Formula, Method, Remark, Computed optical band gap (Tauc) [eV], Refractive index n at λ = 633 nm
"amorphous Si-Y-Al-O-N (cation ratio Si:Y:Al = 40:32:28, N/(N+O) = 0.13)", r2SCAN with HSE06's shift, a learned potential made the glass, 5.24, 1.781